| Formula | Space group | System | Functional | Result |
|---|---|---|---|---|
| GeS | - | sheet, +1.5% biaxial strain in its plane | MACE-MPA-0 (machine-learned potential) | E(ε) − E(0) 2.631 meV atom⁻¹; average in-plane stress (tensile positive) 0.650 N/m |
| W2MoO9 | Cmmm | -2% [010] uniaxial strain | DFT (PBE) | E(ε) − E(0) 6.633 meV atom⁻¹; uniaxial tensile stress (negative in compression) -6.964 GPa |